First-principles data

formula & symmetry & system & functional & remark & result \\
\hline
4H-SiC(0001) surface with each topmost Si atom terminated by one H atom & - & etch step (*C)3SiH + H2O(g) → (*C)2SiH(OH) + *CH (H2O breaking the Si-C back bond), computational cell spanning 0.98 nm² in the surface plane & r²SCAN+rVV10 & on the hexagonally stacked one of this polytype's two terraces & zero-point energy term ΔZPE in the reaction barrier from the adsorbed state -0.01 eV; ZPE correction to the transition-state energy relative to the separated reactants 0.00 eV; ZPE correction to the reactant adsorption energy 0.01 eV; vibrational zero-point correction to the product energy with respect to the infinitely separated reactants 0.12 eV \\
Zr & P63/mmc & Mo migration by the vacancy mechanism, on Zr's site, paired with a vacancy of Zr & optB86b-vdW on r²SCAN geometries & the same calculation in r2SCAN missed its lab check on differences between solutes; a lower path may be missing & intrinsic diffusion activation energy (equilibrium vacancies) 2.59 eV; activation energy for diffusion with a frozen-in vacancy concentration 0.42 eV \\
vacancy-compensated Nd-doped Pca2₁ ZrO2, Nd on 6.25% of cation sites and vacancies on 1.56% of O sites & - & Zr30Nd2O63 SQS (one configuration), (111) film, in-plane strain 0% biaxial, single domain, long axis labelled 1, polarization axis labelled 3 with its sense taken from the fluorite parent & r²SCAN & not checked against measurements & elastic stiffness C44 80 GPa; elastic stiffness C55 70 GPa; elastic stiffness C66 103 GPa \\
fluorite-type lanthanum dihydride & - & structure optimized with r2SCAN & LAK & - & G/A (ballistic) across (001) 0.412 ×10¹⁵ S/m²; G/A (ballistic) across (110) 0.426 ×10¹⁵ S/m²; G/A (ballistic) across (111) 0.450 ×10¹⁵ S/m² \\
first transition state encountered when aqueous F⁻ breaks the Ge-Si bond of Ge(OH)2F-SiH3 (a cluster representing SiGe) & - & 3 further explicit waters, etchant at 1 mol/L, associative path; at this point: Ge-F forms & B3LYP-D4/C-PCM & - & length of the Ge–Si bond to the leaving group 2.380 Å; magnitude of the imaginary wavenumber 51 cm^-1; length of the forming Ge–F bond 2.391 Å; attack angle relative to the bond to the leaving group 75 ° \\
the Σ55 (756)[11-2] symmetric tilt grain boundary in fcc Ir & - & - & RPBE & not checked against measurements & work of separation, W_sep 3.22 J/m^2 \\
Al on Hf's site in a stack of monoclinic HfO2(010) between Mo(110) electrodes with 5.6 more O per nm² & - & 3.3 Å from the electrode's outer plane at interface 1, in the monoclinic HfO2, at a site bonded to 7 O, 9.4×10¹³ per cm² & r²SCAN & one site in one model; includes another atom's leaving its site & Bader electron transfer from the defect to the electrode -0.51; Al–O bond length, the shortest bond of the Al atom 1.79 Å; aluminum Bader charge 2.58 e \\
CH3CH(a) → CH3C(a) + H(a) on the Mo(321) facet & - & - & harmonic transition-state theory on rev-vdW-DF2 & this method missed its lab check on barriers & log10 k_fwd (s⁻¹) at 200 °C 10.9; log10 k_fwd (s⁻¹) at 300 °C 11.3; log10 k_fwd (s⁻¹) at 400 °C 11.5; log10 of the reverse rate coefficient in s⁻¹ per surface site at 300 °C, for unit coverages of the reacting species 3.6 \\
titanium disilicide (TiSi2) & No. 70 & C54-type structure, setting with b < a < c, [001] tensile loading, remaining stresses relaxed to zero & RPBE & the same calculation in r2SCAN missed its lab check; in r2SCAN an instability sets in before the peak & ideal tensile strength (first maximum of the true stress) 28.0 GPa \\
β-gallium oxide & No. 12 & F–vacancy defect pair (F(O)–V(Ga)), charge +1, spin 3/2, on the Ga site with 4 O at a mean 1.84 Å and the O site with 3 Ga at a mean 1.91 Å, about Cs symmetry, nucleus: Ga with 6 O at 1.91 to 2.06 Å, 3.42 Å from the atom with the most spin, mean of 2 alike & HSE & the ground state is unsure & net unpaired spin inside the atomic Voronoi polyhedron -0.006 electrons; PAW-sphere s spin population of the atom -0.005 electrons; l = 1 component of the spin population in the atom's PAW sphere -0.006 electrons; integrated d spin density inside the atomic PAW sphere 0.003 electrons \\
gaseous Co(acac)(C4H6) & - & C4H6: butadiene, acac: acetylacetonato & PBE0-D3(BJ) & a ground state's spin is unsure & molecular dipole moment 1.42 D; energy of the highest-lying occupied molecular orbital -5.73 eV; calculated energy difference between the LUMO and the HOMO 4.44 eV; ZPE 526.6 kJ/mol; absolute entropy at 298 K (standard state) 490 J/(mol K); harmonic vibrational frequency of the most intense IR band 1647 cm^-1 \\
hexagonal lanthanum oxide & - & lanthanum–oxygen divacancy (V(La)–V(O)), lowest-energy configuration for each charge state & DD-r²SCAN & the supercell may bias an open shell's anisotropy; not checked against measurements & slope of defect formation energy vs. (001) biaxial tensile strain, charge state -2, Fermi level at VBM -90 meV/%; dE_f/dε for uniaxial stress ∥ [100] (ε > 0 in tension, q = -2, EF = E_VBM, min. over orientations) -22 meV/%; strain coefficient of the formation energy (tension positive) for uniaxial loading along [100] with free lateral relaxation, most positive over orientations, charge -2, Fermi level at EV -8 meV/% \\